1. wurtzite AlN [P63mc], W on Al's site, charge -1, spin 2, about Cs symmetry, nucleus: Al with 4 N at 1.85 to 1.91 Å, 3.07 Å from the atom with the most spin: DD-PBE0 on HSE06 geometries (remark: sensitive to the k-mesh; the isotropic part lacks core polarization) ²⁷Al Fermi contact coupling A$_{iso}$ 8.22 MHz, ²⁷Al anisotropic hyperfine constant b (A∥ = a + 2b) 0.79 MHz
2. corundum (alumina), fluorine–carbon defect pair (F$_{\mathrm{O}}$–C$_{\mathrm{O}}$), charge 0, spin 1/2, about C1 symmetry, nucleus: Al with 5 O at 1.88 to 2.06 Å and 1 C at 1.90 Å, 1.9 Å from the atom with the most spin: DD-PBE0 on HSE06 geometries (remark: the isotropic part lacks core polarization) ²⁷Al Fermi contact coupling A$_{iso}$ 6.31 MHz, ²⁷Al anisotropic hyperfine constant b (A∥ = a + 2b) 4.75 MHz